DFT results

With band alignment in G0W0 (on r²SCAN's bands), we obtain for the (0 1 0) surface of ordered W0.5Mo0.5O3 (space group Pmn21, orthorhombic) an EA (G0W0, most stable surface) of 6.35 eV.

With G₀W₀@r²SCAN, with the vacuum from r²SCAN, we obtain for the (21-34) surface of Al1 O6 Y3 (space group R-3, rhombohedral) an EA (G0W0, most stable surface) of -0.21 eV and an ionisation energy of the most stable surface (G₀W₀) of 6.78 eV.

Calculations on the (0 0 1) surface of B1 Mg2 O5 Sc1 (space group P2/m, monoclinic) with G₀W₀@r²SCAN, with the vacuum from r²SCAN (remark: a learned potential puts a cut that couldn't be used 0.62 J/m² lower) yield an EA (G0W0, most stable surface) of 0.07 eV and an ionisation energy of the most stable surface (G₀W₀) of 6.70 eV.